Computed values

DFT (r2SCAN) predicts that the La-Ni-In compound LaNi5In7 (#44) has a number of electrons in occupied 5d states per La atom of 2.5, a barycentre of the filled part of the La 5d band referenced to the Fermi energy of -2.50 eV, a number of electrons in occupied 4f states per La atom of 0.2, a barycentre of the filled part of the La 4f band referenced to the Fermi energy of -1.67 eV, a number of electrons in occupied 3d states per Ni atom of 8.9 and a barycentre of the filled part of the Ni 3d band referenced to the Fermi energy of -1.56 eV.

DFT (r2SCAN) gives MgTi2Fe8Ga (R3m) a number of electrons in occupied 3d states per Ti atom of 3.0, a barycentre of the filled part of the Ti 3d band referenced to the Fermi energy of -1.66 eV, a number of electrons in occupied 3d states per Fe atom of 6.8, a barycentre of the filled part of the Fe 3d band referenced to the Fermi energy of -2.27 eV, a number of electrons in occupied 4s states per Ga atom of 1.3 and a barycentre of the filled part of the Ga 4s band referenced to the Fermi energy of -7.17 eV.

DFT (r2SCAN) predicts that ZnSb2O(PO4)2 (P212121) has a number of electrons in occupied 3p states per P atom of 1.1, a VBM-referenced center of mass of the occupied P 3p partial DOS of -5.38 eV, a number of electrons in occupied 2p states per O atom of 5.1 and a VBM-referenced center of mass of the occupied O 2p partial DOS of -3.17 eV.

DFT (r2SCAN) gives the Ca-La-Ga compound Ca4LaGa5 (#123) a number of electrons in occupied 5d states per La atom of 2.2, a barycentre of the filled part of the La 5d band referenced to the Fermi energy of -2.00 eV, a number of electrons in occupied 4f states per La atom of 0.2, a barycentre of the filled part of the La 4f band referenced to the Fermi energy of -1.01 eV, a number of electrons in occupied 4s states per Ga atom of 1.5 and a barycentre of the filled part of the Ga 4s band referenced to the Fermi energy of -5.86 eV.

DFT (r2SCAN) predicts that ScMgZrPd (P4mm) has a number of electrons in occupied 3d states per Sc atom of 1.8, a barycentre of the filled part of the Sc 3d band referenced to the Fermi energy of -1.41 eV, a number of electrons in occupied 4d states per Zr atom of 3.3, a barycentre of the filled part of the Zr 4d band referenced to the Fermi energy of -0.95 eV, a number of electrons in occupied 4d states per Pd atom of 9.5 and a barycentre of the filled part of the Pd 4d band referenced to the Fermi energy of -3.44 eV.

DFT (r2SCAN) gives the hafnium ruthenium indium boride Hf2Ru5InB2 (#127) a number of electrons in occupied 5d states per Hf atom of 2.7, a barycentre of the filled part of the Hf 5d band referenced to the Fermi energy of -2.58 eV, a number of electrons in occupied 4d states per Ru atom of 7.3, a barycentre of the filled part of the Ru 4d band referenced to the Fermi energy of -2.43 eV, a number of electrons in occupied 5s states per In atom of 1.0 and a barycentre of the filled part of the In 5s band referenced to the Fermi energy of -6.53 eV.

DFT (r2SCAN) gives the silver bismuth zinc fluoride Ag2BiZnF8 (#10) a number of electrons in occupied 4d states per Ag atom of 9.6, a VBM-referenced center of mass of the occupied Ag 4d partial DOS of -1.72 eV, a number of electrons in occupied 6s states per Bi atom of 1.9, a VBM-referenced center of mass of the occupied Bi 6s partial DOS of -8.31 eV, a number of electrons in occupied 6p states per Bi atom of 1.0 and a VBM-referenced center of mass of the occupied Bi 6p partial DOS of -5.01 eV.

DFT (r2SCAN) predicts that the magnesium ruthenium germanide MgRuGe (#62) has a number of electrons in occupied 4d states per Ru atom of 7.7, a barycentre of the filled part of the Ru 4d band referenced to the Fermi energy of -2.12 eV, a number of electrons in occupied 4s states per Ge atom of 1.5, a barycentre of the filled part of the Ge 4s band referenced to the Fermi energy of -9.21 eV, a number of electrons in occupied 4p states per Ge atom of 3.2 and a barycentre of the filled part of the Ge 4p band referenced to the Fermi energy of -3.54 eV.

DFT (r2SCAN) predicts that Ta2CoRh (P4/mmm) has a number of electrons in occupied 5d states per Ta atom of 4.0, a barycentre of the filled part of the Ta 5d band referenced to the Fermi energy of -2.71 eV, a number of electrons in occupied 3d states per Co atom of 7.7, a barycentre of the filled part of the Co 3d band referenced to the Fermi energy of -2.72 eV, a number of electrons in occupied 4d states per Rh atom of 8.2 and a barycentre of the filled part of the Rh 4d band referenced to the Fermi energy of -3.19 eV.

r2SCAN+U+rVV10 predicts that Fe3(SO4)2(OH)5·2H2O (#1) has a number of electrons in occupied 3d states per Fe atom of 5.6, a VBM-referenced center of mass of the occupied Fe 3d partial DOS of -5.69 eV, a number of electrons in occupied 1s states per H atom of 0.3, a VBM-referenced center of mass of the occupied H 1s partial DOS of -6.54 eV, a number of electrons in occupied 3p states per S atom of 1.2 and a VBM-referenced center of mass of the occupied S 3p partial DOS of -6.52 eV.

DFT (r2SCAN) gives ScZr2Cu (Immm) a number of electrons in occupied 3d states per Sc atom of 1.8, a barycentre of the filled part of the Sc 3d band referenced to the Fermi energy of -1.51 eV, a number of electrons in occupied 4d states per Zr atom of 3.3, a barycentre of the filled part of the Zr 4d band referenced to the Fermi energy of -1.52 eV, a number of electrons in occupied 3d states per Cu atom of 9.7 and a barycentre of the filled part of the Cu 3d band referenced to the Fermi energy of -3.34 eV.

DFT (r2SCAN) predicts that the Sr-Pt-Ag compound Sr4Pt2Ag (#166) has a number of electrons in occupied 5d states per Pt atom of 9.6, a barycentre of the filled part of the Pt 5d band referenced to the Fermi energy of -2.85 eV, a number of electrons in occupied 4d states per Ag atom of 9.9 and a barycentre of the filled part of the Ag 4d band referenced to the Fermi energy of -5.30 eV.